DFT results

When AlCo4Fe2Zn [P4/mmm] (1 + 1 superlattice) is calculated with SevenNet-0 (machine-learned potential), the elastic constant C44 is 101.5 GPa.
When WMoCo3Ni3 [P-6m2] (1 + 1 superlattice) is calculated with MACE-MPA-0 (machine-learned potential), the elastic constant C44 is 95.60 GPa and the highest zone-centre vibration of the computed cell is 237.7 cm⁻¹.
When CoCu2Ni [P4mm] is calculated with EAM (force field), the elastic constant C44 is 92.94 GPa, the Poisson's ratio (Hill average) is 0.298, the longitudinal speed of sound in a polycrystal is 5.005 km/s, the transverse speed of sound in a polycrystal is 2.685 km/s and the elastic Debye temperature is 396.2 K.
We ran EAM (force field) on CoCu2Ni4Pt [P3m1] (1 + 1 superlattice) and found that its elastic constant C44 is 47.63 GPa, its Poisson's ratio (Hill average) is 0.328, its longitudinal speed of sound in a polycrystal is 4.575 km/s, its transverse speed of sound in a polycrystal is 2.316 km/s and its elastic Debye temperature is 341.5 K.
We ran MACE-MPA-0 (machine-learned potential) on CNb2O [R-3m] and found that its elastic constant C44 is 27.69 GPa.
We ran PET-MAD-S 1.6 (machine-learned potential) on CNNbTa [P-6m2] (2 + 2 superlattice) and found that its elastic constant C44 is 85.68 GPa.
We ran Stillinger-Weber (force field) on Cd2SSe2TeZn2 [R3m] (1 + 1 superlattice) and found that its elastic constant C44 is 28.82 GPa.
We ran PET-OMat-S+D3(BJ) (machine-learned potential) on Mo2S2TeSe [R3m] (2 + 2 superlattice) and found that its elastic constant C44 is 20.34 GPa and its Poisson's ratio (Hill average) is 0.243.
We ran MACE-MPA-0 (machine-learned potential) on CdMgS4Zn2 [P3m1] (1 + 1 superlattice) and found that its elastic constant C44 is 19.75 GPa, its Poisson's ratio (Hill average) is 0.330, its longitudinal speed of sound in a polycrystal is 4.977 km/s, its transverse speed of sound in a polycrystal is 2.509 km/s and its elastic Debye temperature is 297.1 K.
When Cd2MgTe4Zn [P-4m2] (1 + 1 superlattice) is calculated with PET-MAD-S 1.6 (machine-learned potential), the elastic constant C44 is 20.73 GPa, the Poisson's ratio (Hill average) is 0.329, the longitudinal speed of sound in a polycrystal is 3.397 km/s, the transverse speed of sound in a polycrystal is 1.716 km/s and the elastic Debye temperature is 178.5 K.
When AlGaIn2SSe3 [P3m1] (1 + 1 superlattice) is calculated with PET-OMat-S+D3(BJ) (machine-learned potential), the elastic constant C44 is 10.84 GPa and the highest zone-centre vibration of the computed cell is 374.0 cm⁻¹.
When Ti2CoCu [P4/nmm] is calculated with EAM (force field), the elastic constant C44 is 80.01 GPa, the Poisson's ratio (Hill average) is 0.364, the longitudinal speed of sound in a polycrystal is 5.126 km/s, the transverse speed of sound in a polycrystal is 2.368 km/s and the elastic Debye temperature is 325.5 K.